Computed values

When tetragonal caesium superoxide(1 0 0) (film thickness 11.2 Å) is calculated with SevenNet-0 (machine-learned potential), the surface energy γ is 0.16 J/m^2.
We ran LDA on the (100) surface of MgCuSe2 (Pmn21) (6.0 Å film) (remark: doubtful: it includes the strain energy of another functional's geometry) and found that its surface energy γ is 0.54 J/m^2.
When trigonal NiTeSe(112̄0) (P3m1) (film thickness 7.5 Å) is calculated with PET-OMat-S (machine-learned potential), the surface energy γ is 0.59 J/m^2.
When hexagonal CsTaTe₃(101̄0) (P6₃/mmc) (film thickness 6.9 Å) is calculated with WC (remark: doubtful: it includes the strain energy of another functional's geometry), the surface energy γ is 0.14 J/m^2.
We ran PBE+D3(BJ) on the (0 1 0) face of mohite (dicopper tin trisulfide) (film thickness 17.4 Å) (remark: doubtful: it includes the strain energy of another functional's geometry) and found that its surface energy γ is 0.66 J/m^2.
When C54-titanium disilicide(0 0 1) (film thickness 8.5 Å) is calculated with PBEsol, the surface energy γ is 2.16 J/m^2.
We ran PBEsol on alpha-elemental iron(0 0 1) (film thickness 10.1 Å) and found that its surface energy γ is 2.96 J/m^2. Experimentally, Fe (α (bcc), Im-3m) has a mean surface energy of 2.2 J/m².
When monoclinic CoNiCu(1 0 0) (C2/m) (film thickness 6.1 Å) is calculated with PBE (remark: doubtful: it includes the strain energy of another functional's geometry), the surface energy γ is 2.16 J/m^2.
We ran MACE-MPA-0 (machine-learned potential) on the (11-20) surface of delafossite YCuO2 (R-3m) (5.3 Å film) and found that its surface energy γ is 1.04 J/m^2.
When trigonal Co₂AlSi₂(0001) (P3̄m1) (film thickness 13.9 Å) is calculated with PBE, the surface energy γ is 1.61 J/m^2.
We ran r2SCAN on monoclinic copper germanium selenide(0 1 0) (Cc) (film thickness 6.0 Å) and found that its surface energy γ is 0.37 J/m^2.
We ran PBE on orthorhombic Ni₂GeSi(0 1 0) (Pmn2₁) (film thickness 5.3 Å) and found that its surface energy γ is 1.59 J/m^2.